DFT results

compound & symmetry & system & theory & remark & result \\
\hline
GaAl5P2Sb4 & Cm & neutral Ga interstitial, 36-atom cell, from the pure elements & WC & doubtful: it includes the strain energy of another functional's geometry & E_form 1.25 eV \\
δ′-Ti2N & - & neutral missing N atom (V_N), 30-site supercell & LDA & - & density of states within about 0.4 eV of the Fermi energy 0.617 states/eV per atom \\